Calculated properties

- Be2SSe4Zn3 in R3m, #160, at a pressure of 4 GPa: GGA-PBEsol (remark: without LO-TO splitting) ω_max(Γ) 574 cm^-1